DFT results

| compound | space group | system | theory | remark | result |
|---|---|---|---|---|---|
| cubic Be4IrIn | F-43m | - | HSE06 | - | calculated band gap Eg 0.44 eV |
| Ta4GaC2P | P-6m2 | - | HSE06 | - | B0 227 GPa |
| tetragonal AgCuGa2Se4 | I-42m | - | PET-OMAD-S (machine-learned potential) | - | ΔEf -0.41 eV atom⁻¹ |
| tetragonal Y4Si2N | I4/mmm | - | HSE06 | - | electronic density of states near the Fermi level (within about 0.2 eV) 0.636 states/eV per atom |
| Sn3Pt2S8Se2 | P3m1 | -1.5% uniaxial strain along [11-20] | LDA | doubtful: it relaxed to a cell whose proportions differ from the given one's by over 8% | atomic volume 20.1 Å³ per atom |
| monoclinic SnGe2SSeTe | Cm | - | HSE06 | doubtful: it relaxed to a cell whose proportions differ from the given one's by over 8% | calculated band gap Eg 1.00 eV |
| monoclinic AsPTe3 | Cm | - | LDA | - | atomic volume 26.6 Å³ per atom |
| ZrNiAl-type LaPdSn | - | +4.5% [11-20] uniaxial strain | PBEsol | - | lowest zone-center optical phonon frequency (negative if imaginary) 69.97 cm⁻¹ |